First-principles data

Q: What does r2SCAN+rVV10 give for a shorted capacitor of polar (Pca21) Hf0.5Zr0.5O2 (111) between Ru(0001) electrodes (6 cation planes thick, ordered alloy, hcp Ru strained to fit the film, abrupt single-domain model, polarization counted from cubic fluorite, with Pt in place of the metal of the electrode's first plane at its top interface, polarized away from the top interface, at the interface that the polarization points toward) (remark: not checked against measurements)?
A: The areal density of contacts from the film's O to the electrode's Ru is 6.6 per nm², the shortest length of contacts from the film's O to the electrode's Ru is 2.05 Å, the mean length of contacts from the film's O to the electrode's Ru is 2.09 Å, the areal density of contacts from the film's Zr to the electrode's Ru is 17.7 per nm², the shortest length of contacts from the film's Zr to the electrode's Ru is 2.98 Å and the mean length of contacts from the film's Zr to the electrode's Ru is 3.42 Å.

Task: estimate the r2SCAN+rVV10 result for a short-circuited Ru(0001)/HfO2(111)/Ru(0001) capacitor with a polar Pca2_1 film (6 cation planes thick, hcp Ru strained to fit the film, abrupt single-domain model, polarization counted from cubic fluorite, with 1/2 O removed and 1/2 F added for each outermost cation at its top interface, polarized toward the top interface, at the interface that the polarization points toward) (remark: not checked against measurements).
Answer: areal density of contacts from the film's O to the electrode's Ru 4.5 per nm², shortest length of contacts from the film's O to the electrode's Ru 2.03 Å, mean length of contacts from the film's O to the electrode's Ru 2.08 Å, areal density of contacts from the film's Hf to the electrode's Ru 31.2 per nm², shortest length of contacts from the film's Hf to the electrode's Ru 2.83 Å and mean length of contacts from the film's Hf to the electrode's Ru 3.25 Å